Simulation summary

## Ca<sub>3</sub>VN<sub>3</sub> (space group Cmcm, #63), (001) slab, 5.0 Å film
HISS results
remark: doubtful: it includes the strain energy of another functional's geometry
specific surface energy: 0.91 J/m^2

## SrMnSi (space group P4/nmm, #129)
DFT (r2SCAN) results
DOS within ~0.2 eV of E<sub>F</sub>: 0.521 states/eV per atom
spin polarization ratio near the Fermi energy: -28.73 %
max. atomic spin moment m<sub>s</sub>: 2.540 μ_B

## Ti<sub>3</sub>Ru<sub>4</sub>Zn (space group R-3m, #166), (11-20) slab, 4.3 Å film
DFT-PBEsol results
WF: 4.60 eV

## HfZr<sub>3</sub>Sb<sub>2</sub>P<sub>2</sub> (space group P3m1, #156)
hybrid DFT (HSE06) results
DOS within ~0.2 eV of E<sub>F</sub>: 0.191 states/eV per atom

## CrPt<sub>6</sub>Ga (space group P4/mmm, #123), Mn substituting for Ga, 1 in 4
MACE-MPA-0 (machine-learned potential) results
ΔE<sub>sub</sub>: 0.32 eV

## MgZn<sub>7</sub>S<sub>5</sub>Se<sub>3</sub> (space group P3m1, #156), Te substituting for S (site 5 of 5), 1 in 15
SOGGA results
remark: doubtful: it includes the strain energy of another functional's geometry
ΔE<sub>sub</sub>: 1.06 eV

## Pb<sub>5</sub>S<sub>2</sub>SeTe<sub>2</sub> (space group C2/m, #12), (010) slab, 6.5 Å film
DFT (r2SCAN) results
calculated lowest direct band-gap energy E<sub>dir</sub>: 0.551 eV

## CsNa5Bi2 (space group P3m1), (11-20) surface, 10.9 Å film
hybrid DFT (HSE06) results
ionization energy: 3.24 eV

## BaCoTe2O8(100) surface (space group C2/m, No. 12), 8.5 Å thick film
DFT-PBEsol results
ionization energy: 5.46 eV

## Co6Al5Ge (space group Cmmm), (010) surface, 12.0 Å film
PET-OMat-S (machine-learned potential) results
specific surface energy: 1.84 J/m^2

## cubic perovskite SrFeO3 (space group Pm-3m), Zr substituting for Sr, 25% Zr
hybrid DFT (HSE06) results
net magnetic moment of the simulation cell (spin only): 17.98 μ_B
max. atomic spin moment m<sub>s</sub>: 3.963 μ_B

## Ba<sub>4</sub>PdP<sub>2</sub> (space group I-42d, #122), Cu substituting for Pd, 1 in 4
hybrid DFT (HSE06) results
calculated widest gap in the density of states around E<sub>F</sub>: 0.911 eV
calculated highest occupied to lowest unoccupied eigenvalue gap: 0.000 eV

## Lu5ScAl2N (space group I4mm)
DFT-PBEsol results
mean atomic volume: 21.1 Å³/atom

## TiTaCr<sub>4</sub> (space group F-43m, #216), Sc substituting for Ti, 1 in 4
TM results
ΔE<sub>sub</sub>: 0.76 eV

## Cs<sub>2</sub>KRhF<sub>6</sub> (space group Fm-3m, #225)
DD-PBE0 results
calculated widest gap in the density of states around E<sub>F</sub>: 7.711 eV
calculated highest occupied to lowest unoccupied eigenvalue gap: 7.711 eV

## TaPd8 (space group I4/mmm), (100) surface, 8.2 Å film
DFT (r2SCAN) results
specific surface energy: 1.96 J/m^2

## Ag<sub>2</sub>HgBr<sub>2</sub>I<sub>2</sub> (space group C2, #5)
DFT-PBEsol results
calculated widest gap in the density of states around E<sub>F</sub>: 0.997 eV
calculated highest occupied to lowest unoccupied eigenvalue gap: 0.997 eV

## Ir<sub>2</sub>NiCu<sub>2</sub>Al<sub>3</sub> (space group Cmm2, #35), Pt substituting for Ni, 1 in 4
hybrid DFT (HSE06) results
DOS within ~0.4 eV of E<sub>F</sub>: 0.315 states/eV per atom

## Ag<sub>4</sub>SbSe<sub>4</sub> (space group C2/m, #12), (110) slab, 11.0 Å film
rMS-RPBEl results
remark: doubtful: it includes the strain energy of another functional's geometry
specific surface energy: -0.02 J/m^2

## Hf2NbTe6 (space group C2/m)
DFT (r2SCAN) results
DOS within ~0.2 eV of E<sub>F</sub>: 0.471 states/eV per atom

## NbCr2Se6 (space group C2/m), sheet, 2 layers
rVV10 results
cleaving energy: 0.53 J/m^2

## RhCo (space group P4mm, #99), (110) slab, 3.7 Å film
PET-OMat-S (machine-learned potential) results
specific surface energy: 2.33 J/m^2

## Pt2Cu (space group R-3m), (10-11) surface, 11.6 Å film
hybrid DFT (HSE06) results
calculated VBM–CBM gap: 0.00 eV

## GaGeSe (space group R-3m, #166), 2D sheet, 1 layer
HSE06+D3 results
ionization energy: 5.36 eV